DFT results

We ran rev-vdW-DF2 on a two-dimensional (2D) nanosheet of ordered GeTe0.5Se0.5 (space group Pmc2_1) (4 layers) and found that its computed bandgap energy is 0.3 eV.

When the (11-20) surface of ordered SnS0.2Se0.8 (space group R-3m) (4.2 Å film) is calculated with GGA-PBE, the EA is 3.6 eV.

When the (010) surface of tantala (Ta2O5) (space group Cmmm) (13.1 Å film) is calculated with PET-OMAD-S (machine-learned potential), the surface formation energy is 0.8 J m⁻².

When bismuth antimonide (BiSb) (space group Pm-3m) is calculated with r2SCAN+SOC (remark: doubtful: it includes the strain energy of another functional's geometry), the alloy formation energy referenced to the Im-3m phases of antimony and bismuth is 4.130 meV atom⁻¹.

We ran GGA-PBE on a neutral arsenic-on-indium antisite in CuPt-type In0.5Ga0.5As (28-atom cell) (remark: doubtful) and found that its net spin magnetization integrated over the cell is 0.248 μB and its largest single-site spin moment (m_max) is 0.040 μB.

We ran GGA-PBEsol on the (100) surface of orthorhombic YMnO3 (space group Pnma) (11.2 Å film) and found that its surface formation energy is 1.1 J m⁻².

We ran GGA-PBE on scandium-site titanium in thortveitite-type scandium disilicate (1 in 6) (remark: doubtful) and found that its net spin magnetization integrated over the cell is 0.999 μB.

When ordered In0.5Ga0.5Se0.5Te0.5 (space group P3m1) is calculated with LDA, the c33 is 31.94 GPa and the c44 is 10.74 GPa.